Calculated properties

r2SCAN+rVV10 gives GaEt3 adsorbed on fluorinated wurtzite ZnO(10-10), with 11.9 F per nm² (non-dissociative adsorption, θ = 0.75 nm⁻²) (remark: partly dissociated, with a bond stretched by over 18%; the surface is metastable, as it has a lower form; at best metastable, as a reacted form is lower in r2SCAN+rVV10; a bond of the surface opens) a sum of the net atomic Bader charges over the adsorbate of 0.36 e and a ΔE_vac on adsorption of -1.25 eV.